Calculated properties

Calculations on ZrTiCuAs (P4/nmm) with r²SCAN yield a net magnetization of 0.0 Bohr magnetons per atom.
Calculations on LiDyS2 (R-3m) with r2SCAN+rVV10 yield a theoretical density of 4.84 g/cm3 and an energy above the convex hull of competing phases of -52 meV per atom.
With r²SCAN, we obtain for BaAg4Cd (P-6m2) a net magnetization of 0.0 Bohr magnetons per atom.
With r²SCAN, we obtain for Cs6AuBiF (F-43m) a theoretical density of 4.64 g/cm3, an energy above the convex hull of competing phases of 78 meV per atom and a cohesive energy (E_coh) of 2.05 eV per atom.
Calculations on orthorhombic perovskite neodymium cobaltite with GGA-PBE yield an enthalpy of formation of -2.2 eV per atom.
Calculations on YPtSi (Imm2) with r²SCAN yield a computed energy band gap of 0.0 eV.
With r2SCAN+U+V (U and V by linear response), we obtain for Na2NiPdF6 (R3) (element: Pd) a maximum local magnetic moment (r2SCAN+U+V) of 1.76 μB.
With r2SCAN+rVV10, we obtain for CuCd2O2Cl2 (I4/mmm) an atomic volume of 15 Å3/atom.
With r2SCAN+D4, we obtain for (NS2Cl2)(BCl4) (Cm) an atomic volume of 24 Å3/atom.
With r2SCAN+D4, we obtain for Lu(OH)2Cl (Pnma) a net magnetization of 0.0 Bohr magnetons per atom.
Calculations on CaSiB2O6 (I4/m) with GGA-PBE yield a computed minimum direct band gap of 4.88 eV.
With r²SCAN, we obtain for LaNi2Al3 (Cmcm) a theoretical density of 5.54 g/cm3, an energy above the convex hull of competing phases of -22 meV per atom, a cohesive energy (E_coh) of 4.66 eV per atom and a density of states at the Fermi energy of 0.42 per eV per atom.
With r2SCAN+U, we obtain for AgMnFeO4 (P2/c) a largest site-resolved magnetic moment of 3.97 μB, a magnetization of 0.00 T and an energy change from FM to the most stable non-FM ordering of -24 meV per magnetic atom.
Calculations on NiBeB2 (Amm2) with GGA-PBE yield an enthalpy of formation of 0.0 eV per atom.
With r2SCAN+U, we obtain for NiMn2TcO6 (P21/c) a computed energy band gap of 0.0 eV.
With r²SCAN, we obtain for K4Mn3NiP4 (P-42m) (remark: the magnetic order is undecided) a largest site-resolved magnetic moment of 3.79 μB, a magnetization of 0.13 T, an absolute DOS spin polarization at E_F of 100 % and an energy change from FM to the most stable non-FM ordering of -148 meV per magnetic atom.